the aqueous cleavage of the Si-Ge bond of Si(GeH3)2F-GeH3 (a cluster model of SiGe) by HF2⁻ (3 further explicit waters, etchant at 1 mol/L, associative path) was studied in PBE0-D3(BJ)/SMD//B3LYP-D4 (remark: this method missed its lab check), where its G(reactant complex) − G(separated reactants) at 25 °C equals 29.0 kJ/mol, its free-energy difference at 25 °C (first intermediate, an adduct, minus separated reactants) equals 27.8 kJ/mol, its Gibbs energy of the 2nd intermediate with respect to the infinitely separated reactants at 25 °C (bond ruptured, new group attached to the centre) equals 68.7 kJ/mol and its ΔG of the product complex vs. separated reactants (25 °C) equals -53.6 kJ/mol. Within r²SCAN, an O atom (bonded to 1 Ga and 3 Zn; 3.27 Å from the defect) at an O vacancy (charge +2; the missing O was bonded to 1 In and 3 Zn; nearest metals Zn at 2.0 Å, Zn at 2.3 Å, In at 2.4 Å, Zn at 2.6 Å and Zn at 3.3 Å) in amorphous In-Ga-Zn oxide (In:Ga:Zn = 1:1:4) (remark: not checked against measurements; a learned potential made the glass; without the cell's charged background, about 0.2 eV higher per unit of positive charge; with the core hole its sign may differ) is found to have an initial-state O 1s core-level shift (CLS) from the mean O binding energy in the defect-free film of -0.08 eV and an O 1s binding energy shift without final-state effects, relative to the same atom in the absence of the defect of 0.21 eV. Within HSE06 on r²SCAN geometries, a Zn atom (bonded to 5 O; to 4 O without the defect; 3.38 Å from the defect) at interstitial H (charge +1; as a hydroxyl; nearest metals Ga at 2.3 Å, Ga at 2.4 Å, Ga at 2.5 Å, Ga at 2.5 Å and Ga at 3.1 Å) in gallium zinc oxide (amorphous, 5 Ga per 1 Zn) (remark: such values missed their lab check; a learned potential made the glass; the sign means little, as η is near 1) is found to have a ⁶⁷Zn quadrupolar coupling constant C_Q of -19.3 MHz. Within r²SCAN, interstitial O in CoSi (P213) (most stable site, O next to 2 Si and 2 Co, O taken from O2 gas) (remark: not checked against measurements) is found to have an E_sol (no ZPE) of 1.23 eV and a ZPE-corrected solution energy of 1.29 eV. Within harmonic transition-state theory on r²SCAN+rVV10//rev-vdW-DF2, the reaction Ru(C2H5)Cp(CO)2* → Ru(cyclo[CCHCHCHCH])(C2H5)(CO)2* + H* on Ru(0001) precovered with 5.0 C2H5 per nm² (1.59 nm² of surface per periodic cell) (remark: the same calculation in rev-vdW-DF2 missed its lab check on clean surfaces' barriers; the layer rearranges into a higher form than its reference, and a lower one may exist; the search may have missed a lower arrangement of the layer; may be too fast, as any rise to the separated fragments isn't counted) is found to have a log10(kf/s⁻¹) at 200 °C of 9.9, a log10(kf/s⁻¹) at 300 °C of 10.5, a log10(kf/s⁻¹) at 400 °C of 10.9 and a log10 of the reactive sticking probability at 300 °C, assuming no blocking by the layer of 0.0. One N2 molecule in amorphous carbon-doped silicon oxide (SiCOH) with a methyl/Si molar ratio of unity (represented by Si22C22O33H66) (lowest-energy solute site in one amorphous cell, centred 2.64 Å from the nearest atom of the solute-free host, minimum solute–host separation r(N–H) = 2.56 Å) was studied in r²SCAN+rVV10 (remark: not checked against measurements; the glass is a bond-switching model), where its dissolution energy (referenced to the free gas, negative if favorable) equals -0.23 eV and its zero-point correction to the dissolution energy equals 0.03 eV. Within PBE0-D3(BJ) on r²SCAN+rVV10 geometries, the reaction Zn-O + H2O → Zn-OH + H-O of one molecule with one Zn-O bond in a-InGaZnO4 (a single bond of length 2.05 Å selected for low TS energy, target Zn bound to 4 O, departing O bound to 2 Ga plus 2 Zn at 99°, 113° and 126° from the bond) (remark: a learned potential made the glass) is found to have a computed Γ-point band gap of the cell before the molecule is introduced of 3.34 eV, a computed HOMO–LUMO gap of the reactant-complex cell at Γ of 3.44 eV, a computed HOMO–LUMO gap of the transition-state cell at Γ of 3.31 eV and a computed Γ-point band gap of the product supercell of 3.40 eV. the reactant-side complex (gas-phase oxidative addition, Co(CO)2(NO) + NH3 → CoH(NH2)(CO)2(NO)) (in the singlet electronic state) was studied in PBE0-D3(BJ)//ωB97X-D3(BJ) (remark: not checked against measurements; spin-contaminated), where its H − H(separated reactants) at 298 K equals -93.6 kJ/mol.